Simulation summary

monoclinic SrSi$_{4}$O$_{9}$ (space group C2) / mTASK (remark: doubtful) / hole effective mass m$_{h}$* harmonically averaged over directions: 2.205 m₀